First-principles data

Task: estimate the DFT (PBEsol) result for RhCuAl₆ (P6̄m2, #187) (at 2.5 GPa).
Answer: atomic volume 14.9 A^3/atom

Q: What does TPSS give for BaSrFeBiO₆ (F4̄3m, #216) (+3.6% biaxial strain in the (001) plane) (remark: not the ground state)?
A: The max. atomic spin moment m_s is 2.645 μB.